Li2Mn4N3 (P2_1/c, #14) | r2SCAN | enthalpy of formation: -0.5 eV per atom
α-CuV2O6 (P-1), (01-1) surface | r2SCAN+U+rVV10 | ionization potential: 8.3 eV
ScCr6Ge6 (Amm2, #38) | r2SCAN | elastic shear modulus: 87 GPa | elastic modulus: 197 GPa
LiAgV2O4F4 (P2/c, #13) | r2SCAN+rVV10 | enthalpy of formation: -2.6 eV per atom
Sc4PtTe (P21/m), neutral Pt vacancy | r2SCAN | change in net magnetic moment per vacancy: 0.26 μ_B
spinel MgIn2Se4 | r2SCAN+rVV10 | ρ_calc: 5.26 g/cm^3 | energy relative to competing phases: 10 meV atom⁻¹ | cohesive energy per atom: 3.47 eV per atom
La16C (P3m1, #156) | r2SCAN+rVV10 | net magnetization: 0.0 μB/atom
BaAl4O7 (Pnma, #62), silver in an interstitial position | the study of a defect (r2SCAN, against HSE06's band edges) | defect formation enthalpy at mid-gap EF under the growth conditions most favourable to the defect: 1.70 eV | E_f(Ag_i) at EF = E_VBM + Eg/2 with μ_Ag at its elemental value: 1.70 eV
ScSbTe3 (Pnma, #62) | derived from HSE06, and from the study of doping limits (r2SCAN+rVV10, against HSE06's band edges) | doping-limit window width: 1.12 eV
BiCuS2 (Pnma), (102) surface | r2SCAN+rVV10 | E_surf: 0.5 J/m2
ZnIn2GeN4 (I-42m, #121) | r2SCAN, averaged at 300 K, over all directions | average effective mass of holes: 1.02 m_0
Ti32N33 (P-43m), no spin | r2SCAN | average volume per atom: 10 A^3/atom